{"compound": "Pt8GeSi7", "space_group": "Cm, monoclinic", "method": "PBEsol", "mean atomic volume [A^3/atom]": 15.2}
{"compound": "AuAg2Sn", "space_group": "P-6m2, hexagonal", "method": "PW91", "N(E) within ~0.2 eV of EF [states/eV per atom]": 0.415, "average vF [10⁵ m/s]": 9.748}
{"compound": "PtRhCu2", "space_group": "C2/m, monoclinic", "method": "PBEsol", "mean atomic volume [A^3/atom]": 13.0}
{"compound": "PdCu3", "space_group": "Pm-3m, cubic", "system": "at the lattice parameters of PdAu3", "method": "r²SCAN+rVV10", "remark": "without LO-TO splitting", "top zone-centre optical mode [cm-1]": 87}